tetragonal K4W2OCl10 in I4/mmm, No. 139 by r²SCAN+U+rVV10 -> magnetization M 0.00 μB per atom
CsYbSe2 in P63/mmc by r²SCAN+rVV10 -> magnetization M 0.00 μB per atom
monoclinic ZnFeSi2O6 in C2/c, No. 15 by r²SCAN+U -> magnetization M 0.00 μB per atom
CsCuUS3 in Cmcm by r²SCAN+rVV10 -> magnetization M 0.33 μB per atom